Calculated properties

| crystal | space group | system | theory | remark | result |
|---|---|---|---|---|---|
| gas-phase dissociation SiH2(NEt2) → SiH2 + NEt2 | - | - | B2GP-PLYP-D3(BJ)//ωB97X-D3(BJ) | not checked against measurements | bond cleavage energy at 0 K 3.02 eV |
| wurtzite GaN | P63mc | Al on Ga's site next to interstitial N, charge +2, spin 1/2, about C1 symmetry, nucleus: Ga with 4 N at 1.89 to 2.06 Å, 2.84 Å from the atom with the most spin | PBEsol on HSE06 geometries | - | ⁶⁹Ga quadrupole coupling constant 61.9 MHz; spin density integrated over the atom's Voronoi cell 0.044 electrons |
| tetragonal P42/nmc HfO2 with Mg substituting 3.12% of the cation sites and charge-compensating vacancies on 1.56% of the O sites | - | epitaxially strained to the (111) plane of the polar phase at -1% biaxial strain, in its own lowest-energy orientation, single Hf31MgO63 SQS | DFT-PBEsol | not checked against measurements; the tetragonal cell is distorted, and is tetragonal only on average | orientationally averaged ε_∞ 5.08 |
| amorphous In-Ga-Zn oxide (In:Ga:Zn = 1:1:2) | - | O atom (neighbours Zn at 1.88 Å (which has 3 O), Zn at 2.09 Å (4 O), In at 2.13 Å (5 O), In at 2.26 Å (6 O); 2.23 Å from the defect) at an O vacancy (charge +2; the missing O was bonded to 1 Ga and 2 Zn; nearest metals Zn at 1.9 Å, Zn at 2.1 Å, Ga at 2.6 Å, Ga at 3.1 Å and Zn at 3.2 Å) | r²SCAN with a full core hole | such values missed their lab check; a learned potential made the glass | E_onset(with defect) − E_onset(without defect) for the same atom's O K-edge absorption 0.30 eV; ΔE_centroid (O K-edge XAS, relative to the same atom without the defect) -0.02 eV |
| two-atom system of uncharged H and Ga in free space | - | lowest electronic state found, relative to the separated-atom limit | scalar-relativistic LDA | not checked against measurements | potential energy of interaction with the atoms 0.05 Å apart 6095.5 eV; potential energy of interaction with the atoms 0.07 Å apart 3831.4 eV; potential energy of interaction with the atoms 0.1 Å apart 2254.3 eV; potential energy of interaction with the atoms 0.125 Å apart 1580.7 eV; potential energy of interaction with the atoms 0.15 Å apart 1159.9 eV; potential energy of interaction with the atoms 0.2 Å apart 672.8 eV |
| GaAs | F-43m | Cr on Ga's site at the As core of the 30° Shockley partial, Burgers vector 1/6⟨112⟩, line along ⟨110⟩, glide plane (111), core structure: glide set, with its core atoms paired along the line, one defect per 16.0 Å of line | DFT-r2SCAN | - | nearest-neighbour distance of Cr in the bulk, charge state -1 2.46 Å; Löwdin atomic charge on Cr in the bulk (q = -1) 0.86 e; Hirshfeld-projected atomic moment of chromium in the bulk for defect charge -1 3.57 μB |
| H interstitial in amorphous In-Ga-Zn-O (In:Ga:Zn = 3:2:1) | - | site mean | DD-PBE0 | a learned potential made the glass; not checked against measurements; some of its traps are shallow in r2SCAN, and may ionise in a larger cell | hydride-to-hydroxyl conversion energy at charge -1 with two electrons trapped beside the OH -0.43 eV |
| first transition state in the aqueous cleavage of the Si-Si bond of SiH(GeH3)2-SiH3 (a cluster model of SiGe) by water | - | 3 further explicit waters, in pure water, direct path with no adduct; at this point: Si-O forms, Si-Si breaks and H transfer | ωB97M-V/SMD//B3LYP-D4 | - | Si(central)–Si(leaving) Wiberg index 0.29; partial charge on the central Si from IAO population analysis 0.65 e; IAO charge q(Si) of the leaving atom -0.18 e; Wiberg index for the partially formed Si-O bond 0.66 |
| silicon-rich hydrogenated amorphous silicon nitride (SiN:H) with 13% H (modelled as Si52N56H16) | - | reaction Si-N + NH3 → Si-NH2 + H-N of one molecule with one Si-N bond, at one 1.83 Å bond picked for a low product, with the attacked Si bonded to 3 N and 1 Si, and the leaving N to 3 Si at angles of 114° and 125° to the bond | rev-vdW-DF2 on r²SCAN+rVV10 geometries | the same calculation in r2SCAN+rVV10 missed its lab check on reaction energies; the glass is a bond-switching model | energy of reaction from the separated gas molecule and glass, negative when energetically favored -0.61 eV |
| first transition state in the aqueous cleavage of the Si-O bond of Si(CH2Cl)(OH)2-OSiH3 (a cluster model of a low-k film or a silane's monolayer) by water (helped by H3PO4) | - | 3 further explicit waters, etchant at 1 mol/L, associative path; at this point: Si-O forms and H transfer | ωB97M-V/SMD//B3LYP-D4 | - | WBI(Si–O_leaving) 0.56; partial charge on the central Si from IAO population analysis 1.76 e; IAO charge q(O) of the leaving atom -1.01 e; Wiberg index for the partially formed Si-O bond 0.47 |
| monoclinic HfO2 | P21/c | Sc(Hf), charge 0, spin 1/2, about C1 symmetry, nucleus: Hf with 7 O at 2.03 to 2.21 Å, 2.14 Å from the atom with the most spin | DFT-HSE06 | a lower, rearranged state exists | spin density integrated over the atom's Voronoi cell -0.013 electrons; site-projected net spin of s character (PAW sphere) -0.001 electrons; site-projected net spin of p character (PAW sphere) -0.001 electrons; d contribution to the site's PAW-sphere spin magnetisation -0.014 electrons |
| rutile cell of 8 TiO2 formula units with 2 Ti replaced with Sc and 1 O atom removed | - | lowest arrangement found, (110) film clamped to the lattice of IrO2, space group Imm2, the ideal rutile cell's axes a ≤ b, single domain at 0 K and fixed strain | DFT (LDA) | the same calculation in r2SCAN+rVV10 missed its lab check; for one orientation of the dopants; undoped rutile TiO2 comes out much too soft | through-thickness large-signal dielectric constant κ for a ±1 MV/cm field swing 21.3; induced polarization along the film normal at E = 1 MV/cm (stiffer bias polarity) 1.74 μC/cm²; electrostatic energy density stored at 1 MV/cm in the dielectrically stiffer direction along the film normal 0.86 J/cm³ |
| AlN | P63mc | Fe substituting for Al at a prismatic stacking fault (PSF) on (11-20), fault vector 1/2[1-101], defect charge q = 0 | DFT-r2SCAN | not checked against measurements | segregation energy at the site closest to the fault plane (negative = bound) -0.179 eV |
| the gas-phase dissociative electron attachment e⁻ + Co(OH) → Co⁻ + OH | - | - | PBE0-D3(BJ)//ωB97X-D3(BJ) | not checked against measurements | thermodynamic threshold energy at 0 K 2.58 eV |
| gaseous FeCl | - | name: iron monochloride | binary-encounter-Bethe (BEB) theory on Hartree-Fock orbitals with an ωB97M-V threshold | not checked against measurements; Hartree-Fock's electronic state may differ from DFT's; a ground state's spin is unsure | Maxwellian EII rate coefficient at kT_e = 2 eV 4.5e-16 m³/s; Maxwellian EII rate coefficient at kT_e = 3 eV 2.7e-15 m³/s; Maxwellian EII rate coefficient at kT_e = 5 eV 1.4e-14 m³/s; Maxwellian EII rate coefficient at kT_e = 10 eV 5.9e-14 m³/s |
| electron-impact ion-pair formation from gas-phase NH2Cl giving NH2⁺ and Cl⁻ | - | - | ωB97M-V//ωB97X-D3(BJ) | not checked against measurements | thermodynamic threshold energy at 0 K 10.13 eV |
| alpha-quartz SiO2 | P3221 | Zn on Si's site | DD-RSH-CAM | - | emission FWHM at 300 K for electron capture in charge state -1 0.95 eV |
| gaseous bis(1-dimethylamino-2-methyl-2-propoxo)germanium (Ge(dmamp)2) | - | C atom (bonded to 3 H and C; the lower in binding energy of 2 such; one of 2 alike), molecule in vacuo | RPBE ΔSCF on r²SCAN+rVV10 geometries | - | binding energy E_b of the carbon 1s level with respect to the vacuum level on a scale anchored to one measured peak 289.62 eV; C 1s BE shift from C with 4 bonded H neighbors in CH4 vapor -1.22 eV |
| F interstitial in amorphous In-Ga-Zn-O (In:Ga:Zn = 5:1:6) | - | site where it relaxes to a fluoride ion in the -1 charge state, d(F–Zn) = 1.95, 2.10, 2.32 Å, E_F = E_C, μ_F = ½E(F2) | DFT-HSE06 | a learned potential made the glass; not checked against measurements; one site in one model | E^f (q = -1) -2.92 eV |
| lone Co adatom at a square-microfaceted A step on Ni(111) | - | - | transition-state theory on RPBE | the same calculation in r2SCAN+rVV10 missed its lab check on barriers | k_edge per path for hopping along the step foot (T = 25 °C) 86000 s⁻¹; k_edge per path for hopping along the step foot (T = 100 °C) 3.1e+06 s⁻¹; k_edge per path for hopping along the step foot (T = 250 °C) 1.9e+08 s⁻¹; k_edge per path for hopping along the step foot (T = 400 °C) 1.8e+09 s⁻¹ |
| pristine TiN(100) | - | MoF6 adsorbed on a full inhibitor layer of butanethiol (bound by BuSH → C4H9S* + ½ H2; 5.6 per nm²), less one molecule per cell,, 1.78 nm² supercell | transition-state theory on r²SCAN+rVV10 | not checked against measurements; it binds more strongly between the inhibitors; the adsorbed precursor is ionized, so this holds only at about one per cell; the reference layer relaxed to a lower form; with estimated vibrations | activation energy for molecular desorption from the Arrhenius equation at 400 °C 0.97 eV; log10 of the pre-exponential factor for molecular desorption in s⁻¹ at 400 °C 15.3; log10(k_des/s⁻¹) for molecular desorption at 250 °C 5.9; log10(k_des/s⁻¹) for molecular desorption at 400 °C 8.0; log10(k_des/s⁻¹) for molecular desorption at 550 °C 9.3 |
| the gas-phase dissociative electron attachment e⁻ + SiCl2(SMe) → SiCl(SMe)⁻ + Cl | - | - | CCSD(T)//ωB97X-D3(BJ) | not checked against measurements | thermodynamic threshold energy at 0 K 1.85 eV |
| Si-terminated bare CoSi2(111) surface (outermost trilayer Si-Co-Si) | - | F atom (bonded to Si of the surface; one of 2 alike) of reacted XeF2 (split into Xe (with no bond to the surface) and 2 × F (on Si)), surface concentration Γ = 0.91 nm⁻² | RPBE ΔSCF on r²SCAN+rVV10 geometries | not checked against measurements; other products may be lower | ΔE_B(F 1s) relative to Xe-bonded F in XeF2 gas with the surface's pre-adsorption work function added -1.61 eV |
| single In adatom on free-standing monolayer h-BN with a six-atom ring vacancy | - | adsorbed state, relaxed | r²SCAN+rVV10 | this method missed its lab check | distance from the sheet's mid-plane 0.03 Å |
| a-InGaZnO4 obtained at a quenching rate of 3 K ps⁻¹ | - | In atom (bonded to 6 O at 2.14 to 2.27 Å), quenched sample no. 5, free of defects | DFT-r2SCAN | such values missed their lab check, which had only other elements; a learned potential made the glass | ¹¹⁵In quadrupole coupling C_Q (eQV_zz/h) 173 MHz; EFG tensor asymmetry 0.61 |
| amorphous Al2O3 film surface with an areal OH density of 7.2/nm² | - | reaction Mo(C6H6)2 → Mo(C6H6)* + C6H6 at a full inhibitor layer of acetic acid (bound by AcOH + OH* → C2H3O2* + H2O; 5.4 per nm²), less one molecule per cell,, 1.11 nm² supercell | optB88-vdW//r²SCAN+rVV10 | not checked against measurements; a lower path may exist; an unconfirmed saddle; one patch of a glass that a learned potential made; the reference layer relaxed to a lower form; the slab has a lower form | surface reaction barrier starting from the adsorbed state 1.63 eV |
| antipolar orthorhombic Pbca ZrO2 with a dysprosium cation fraction of 6.25% and a compensating oxygen-vacancy concentration of 1.56% of O sites | - | cell and ions relaxed to zero stress, single Zr30Dy2O63 SQS cell | DFT-PBEsol | not checked against measurements | energy relative to the polar orthorhombic Pca2_1 phase -6.5 meV per formula unit |
| Si28B6P4O75 glass (a borophosphosilicate with Si, B and P in the atomic proportions 14:3:2) | - | reaction B-O + NH3 → B-NH2 + H-O of one molecule with one B-O bond, at one 1.37 Å bond of the attacked BO3 unit, selected for low transition-state energy, the leaving O bridging 1 B and 1 Si at an angle of 144° | PBE0-D3(BJ) on r²SCAN+rVV10 geometries | barely checked against measurements; the glass is a bond-switching model; other bonds change too; probably about 0.2 eV too low, to judge by coupled cluster on molecules; the highest of 3 saddles | E_TS (vs. free gas + empty glass) 0.46 eV; E_act with respect to the molecule's most favorable state next to the bond 0.99 eV |
| AlZr3 | Pm-3m | N(i) | LAK + defect scattering theory | not checked against measurements | dilute-limit defect resistivity per at.% 29.8 μΩ cm per at.% |
| 3R-MoS2 | R3m | interstitial F | DFT-HSE06 | - | shortest F–S bond length, q = +1 1.55 Å |
| reaction Ru(EtCp)2* → Ru(cyclo[C(CH2CH3)CCHCHCH])(EtCp)* + H* on Ru(10-15) | - | - | RPBE//rev-vdW-DF2 | the barrier may be too low, as DFT didn't follow the whole path; the reactant is unbound in this method, so this means little | activation energy (E_a) relative to the adsorbed reactant state 0.01 eV |
| clean, distorted cubic TaN(100) surface | - | C atom (in C3H5O2; bonded to 3 H and C) of reacted EtCOOH (split into C3H5O2 (on Ta) and H (on Ta)), surface concentration Γ = 0.65 nm⁻² | r²SCAN ΔSCF on r²SCAN+rVV10 geometries | not checked against measurements; the thin slab distorts; the surface is metastable, as it has a lower form; the slab is probably too thin, so it may be 0.4 eV off; other products may be lower | initial-state part of the C 1s shift (relative to C bonded to 3 H and C in gaseous EtCOOH, after adding the adsorbate-free surface's work function) -0.03 eV |